First-principles data

1. orthorhombic Mn2EuO5 in Pbam, #55: r²SCAN+U on-site magnetic moment m_Eu 6.02 Bohr magnetons
2. monoclinic OsLiRb3O4 in C2/c, #15: r2SCAN hull distance 0.0 meV/atom, cohesive energy (E_coh) 4.13 eV per atom, calculated density 5.25 g cm⁻³, energy of formation including the spin-orbit interaction -1.543 eV per atom
3. tetragonal Ga4CrV4 in I4/mmm, #139: r2SCAN average V Bader charge 0.44 e, average Cr Bader charge 0.31 e, average Ga Bader charge -0.51 e
4. tetragonal NpLi4O5 in I4/m, #87: r²SCAN shifted to the HSE06 gap direct absorption edge (α = 1 μm⁻¹) 4.99 eV, calculated absorption onset energy minus bandgap 0.93 eV, direct absorption edge (α = 10 μm⁻¹) 5.15 eV, direct-transition absorption coefficient α(589 nm) 0.00 per μm, maximum theoretical PV efficiency for a 0.5-micrometer-thick absorber (direct absorption only) 0.0 %
5. cubic francium hydride in Pm-3m, #221: r²SCAN+rVV10 shifted to the HSE06 gap direct absorption edge (α = 10 μm⁻¹) 3.82 eV, direct-transition absorption coefficient α(589 nm) 0.00 per μm, maximum theoretical PV efficiency for a 0.5-micrometer-thick absorber (direct absorption only) 2.4 %
6. tetragonal Bi5Ca8S in I-4, #82: r²SCAN+rVV10 D(E_F) 0.45 per eV per atom
7. tetragonal Zn4NbHf3 in P4/mmm, #123: r2SCAN electric field gradient (EFG) V_zz at niobium nuclei -0.88 ×10²¹ V/m², asymmetry parameter η of the Nb EFG tensor 0.00, Nb quadrupolar coupling magnitude 6.81 MHz, highest pure quadrupole resonance frequency of niobium 1.13 MHz
8. hexagonal SnY4GeN2 in P-6m2, #187: r2SCAN L* 78, CIE a* -1, CIELAB b* 0.00, C* value in CIELAB color space 1
9. rhombohedral InAg2PdMg4 in R-3m, #166: r2SCAN intensity reflection coefficient at 450 nm 79 %, intensity reflection coefficient at 550 nm 82 %, intensity reflection coefficient at 633 nm 80 %, intensity reflection coefficient at 650 nm 79 %
10. tetragonal Al2Co5SiB2 in P4/mbm, #127: r2SCAN Co–B nearest-neighbor distance 2.00 angstrom, Co–Si nearest-neighbor distance 2.33 angstrom, Al–B nearest-neighbor distance 2.40 angstrom
11. CuGaCOCl4 in P-1: r²SCAN+rVV10 shifted to the HSE06 gap n(589 nm) at 32° from the a axis 1.71, n(589 nm) at 36° from c 1.72, index of refraction at 6° to the b-axis for a wavelength of 589 nm 1.84
12. Fr2YbF4 in I4/mmm: r2SCAN on-site magnetic moment m_Yb 0.14 Bohr magnetons
13. monoclinic C5H7N3S in P2_1/c, #14: r²SCAN+rVV10 ΔH_f -0.04 eV per atom
14. rhombohedral BiSb3Te6 in R3m, #160: r²SCAN+rVV10 average electron effective mass 0.19 m_e
15. Ca4AgAuN2 in Amm2: r2SCAN elastic constant C44 28.7 GPa, elastic constant C55 36.6 GPa, elastic constant C66 32.5 GPa
16. hexagonal Al2Pt3Mg3 in P6_3/mcm, #193: r2SCAN shear elastic modulus 32.5 GPa, modulus of elasticity 89.4 GPa, ν 0.37, calculated density 8.96 g cm⁻³, inverse volume compressibility 119 GPa, elastic anisotropy (universal index) 0.69
17. tetragonal AgPt6Hf in P4/mmm, #123: r2SCAN shear elastic modulus 79.0 GPa, modulus of elasticity 213 GPa, ν 0.35, calculated density 19.1 g cm⁻³, inverse volume compressibility 230 GPa, elastic anisotropy (universal index) 0.31
18. Ba2AuZn6Ga in C2/m: r2SCAN Ba 5d projected DOS at the Fermi level (states/eV per Ba atom) 0.69, Au 5d projected DOS at the Fermi level (states/eV per Au atom) 0.065, Zn 3d projected DOS at the Fermi level (states/eV per Zn atom) 0.007, Ga 4s projected DOS at the Fermi level (states/eV per Ga atom) 0.025, Ga 4p projected DOS at the Fermi level (states/eV per Ga atom) 0.44
19. tetragonal Cu2PtY5 in I4/mcm, #140: r2SCAN volume per atom 24.0 A^3/atom
20. orthorhombic NbUO5 in P222_1, #17: r²SCAN+U splitting between the top valence band and the next same-spin band 0.00 eV
21. monoclinic PdCuSe4 in P2/c, #13: r2SCAN ρλ figure of merit along the worst transport axis 24.0 ×10⁻¹⁶ Ω m²
22. cubic Be4FeSi in F-43m, #216: r2SCAN ΔH_f -0.16 eV per atom
23. orthorhombic SnPd2P in Pnma, #62: r2SCAN volume per atom 17.8 A^3/atom
24. rhombohedral In2PbBr6 in R3, #146: r²SCAN shifted to the HSE06 gap with spin–orbit coupling refractive index for 589 nm light polarised normal to the c axis 2.29, refractive index at 589 nm for light polarized along c 2.26